Computed values

clean (001) face of TiSi$_{2}$ in the C54 structure, surface Ti atom (bonded to 8 Si, and to Cl and Ti of the adsorbate; level with the adsorbate-free surface's top heavy atom; one of 2 alike) beside reacted TiCl4 (split into Cl3Ti (on Si and Ti) and Cl (on Ti)), coverage = 0.64/nm2 by r²SCAN ΔSCF on r²SCAN+rVV10 geometries (remark: its lab check passed, but had no case like this; the thin slab distorts; the surface is metastable, as it has a lower form; its calibration, in a metal, may not carry over; other products may be lower) => Ti 2p3/2 binding energy (referenced to the Fermi level, calibrated to one measured line) 453.99 eV
TiN(100) (clean surface), surface Ti atom (bonded to 5 N, and to O of the adsorbate; 0.1 Å below the adsorbate-free surface's top heavy atom) beside intact adsorbed EtOH, coverage = 0.86/nm2 by RPBE ΔSCF on r²SCAN+rVV10 geometries (remark: its lab check passed, but had no case like this; its calibration, in a metal, may not carry over) => Ti 2p3/2 binding energy (referenced to the Fermi level, calibrated to one measured line) 454.88 eV